DFT results

Within r2SCAN+rVV10, a ThOTe (001)/GaAs (110) junction, fit 2 is found to have an interfacial work of separation of 0.214 J/m², a shortest interatomic distance across the interface of 3.71 angstrom and an interface dipole (ID) of 0.0373 eV.

Within r2SCAN+rVV10, Im-3m Na(110) on I4/mcm Co2B(101) is found to have an interfacial work of separation of 1.55 J/m², a shortest interatomic distance across the interface of 2.59 angstrom and a V_CPD of -1.53 eV.

AgMg (110) in contact with Ti-terminated 211 MAX-type Ti2SnC (0001) was studied in r2SCAN+rVV10, where its interfacial work of separation equals 3.12 J/m², its W_ad (capped at 2γ_metal) equals 2.18 J/m², its equilibrium contact angle equals 0 degrees and its interfacial distance equals 2.42 angstrom.

Within r2SCAN+rVV10, Fd-3m Mg2GeO4(110) on P21/c SrBiO3(010) is found to have an interfacial work of separation of 2.53 J/m², a shortest interatomic distance across the interface of 1.77 angstrom and an interface dipole (ID) of 1.54 eV.

a TiSi2 (010) [Cmcm]/Bi2Ir2O7 (110) junction, fit 2 was studied in r2SCAN+rVV10, where its interfacial work of separation equals 4.27 J/m², its shortest interatomic distance across the interface equals 1.73 angstrom and its V_CPD equals -0.903 eV.

Within r2SCAN+rVV10, Fm-3m Au(111) on Fd-3m MgSc2S4(110) (remark: this method failed a lab check: work of separation) is found to have an interfacial work of separation of 0.805 J/m².

I-42d AgAlTe2(101) on I41/amd YVO4(100) was studied in r2SCAN+rVV10, where its interfacial work of separation equals 0.413 J/m², its shortest interatomic distance across the interface equals 1.81 angstrom and its interface dipole (ID) equals 0.574 eV.

Within r2SCAN+rVV10, Cmcm BaPdS2(010) on P-4m2 AlInP2(100) [zincblende (110)] is found to have an interfacial work of separation of 0.723 J/m², a shortest interatomic distance across the interface of 2.67 angstrom and an interface dipole (ID) of -2.22 eV.

an InGaAs2 (100) [zincblende (110)]/Cu2HgSiTe4 (001) junction was studied in r2SCAN+rVV10, where its interfacial work of separation equals 0.500 J/m², its shortest interatomic distance across the interface equals 2.32 angstrom and its interface dipole (ID) equals -0.00177 eV.

I41/amd In2S3(001) on Fm-3m AgCl(100) was studied in r2SCAN+rVV10, where its interfacial work of separation equals 0.795 J/m², its shortest interatomic distance across the interface equals 2.56 angstrom and its interface dipole (ID) equals -0.00438 eV.

an YCrO3 (001)/Sb2S3 (100) junction was studied in r2SCAN+rVV10, where its interfacial work of separation equals 0.780 J/m², its shortest interatomic distance across the interface equals 2.18 angstrom and its interface dipole (ID) equals -0.272 eV.

an Al (111)/NbIr (101) junction was studied in r2SCAN+rVV10, where its interfacial work of separation equals 4.31 J/m², its shortest interatomic distance across the interface equals 2.58 angstrom and its V_CPD equals -0.316 eV.

a Ba2Bi2O5 (100)/Cu2MgSiS4 (010) junction was studied in r2SCAN+rVV10, where its interfacial work of separation equals 0.619 J/m², its shortest interatomic distance across the interface equals 1.63 angstrom and its interface dipole (ID) equals -2.55 eV.

Within r2SCAN+rVV10, a Na (110)/Zr3Te (101) junction is found to have an interfacial work of separation of 0.977 J/m², a shortest interatomic distance across the interface of 2.97 angstrom and a V_CPD of -0.558 eV.

Within r2SCAN+rVV10, a Bi2O2S (110)/Ge (100) junction, fit 3 is found to have an interfacial work of separation of 0.788 J/m², a shortest interatomic distance across the interface of 1.95 angstrom and an interface dipole (ID) of -1.50 eV.

Within r2SCAN+rVV10, Amm2 BaTiO3(010) on Pnnm InS(010) is found to have an interfacial work of separation of 1.03 J/m², a shortest interatomic distance across the interface of 2.13 angstrom and an interface dipole (ID) of -2.36 eV.